Calculated properties

DFT (PBEsol) run on AlBP2 in P3m1, at 3 GPa finished: mean atomic volume = 15.4 Å^3/atom
rVV10 run on ordered Sn0.25Si0.75O2 in Cmmm, #65 finished: mean atomic volume = 9.2 Å^3/atom